Crystal; Space group; System; Method; Result
Ba2Cu(BO3)2; C2/m; (100) surface, ending in Ba over O; DFT (r2SCAN); outward relaxation of surface Ba atoms relative to the slab center -0.24 Å
V6O11; P-1; (102) surface, ending in V2O2 over O; DFT (r2SCAN); outward relaxation of surface V atoms relative to the slab center -0.20 Å
Cs2Mn(SO4)2·6H2O(10-2) surface; P2_1/c; H termination above H and H; r2SCAN+U; outward relaxation of surface H atoms relative to the slab center -1.09 Å
LaSe2(10-1) surface; P2_1/c; La termination above Se; r2SCAN+rVV10; outward relaxation of surface La atoms relative to the slab center -0.36 Å
β-CrPO4(010) surface; Cmcm; half a layer of Cr termination above 2 O; r2SCAN+U; outward relaxation of surface Cr atoms relative to the slab center -1.37 Å
VTiO3(10-11) surface; R-3; O termination above V; r2SCAN+U; outward relaxation of surface O atoms relative to the slab center -0.01 Å
CaAl2O(BO3)2; R-3c; (0001) surface, ending in half a plane of Ca over O3B; DFT (r2SCAN); outward relaxation of surface Ca atoms relative to the slab center -0.82 Å
Ni3B2O6(010) surface; Pnnm; O termination above half a layer of B, 2 O and 3 Ni; r2SCAN+U; outward relaxation of surface O atoms relative to the slab center -0.14 Å
BiO2(010) surface; Pnna; half a layer of Bi termination above O; DFT (r2SCAN); outward relaxation of surface Bi atoms relative to the slab center -0.67 Å
InLa3Te6(010) surface; Cmc2_1; 2 Te termination above Te; r2SCAN+rVV10; outward relaxation of surface Te atoms relative to the slab center -0.07 Å
rock-salt PbTe(100) surface; -; PbTe termination above PbTe; r2SCAN+rVV10; "outward relaxation of surface Te atoms relative to the slab center -0.01 Å; outward relaxation of surface Pb atoms relative to the slab center -0.20 Å"
SrMg4Ga; Cmcm; (112) surface, ending in Mg over Ga; DFT (r2SCAN); outward relaxation of surface Mg atoms relative to the slab center -0.05 Å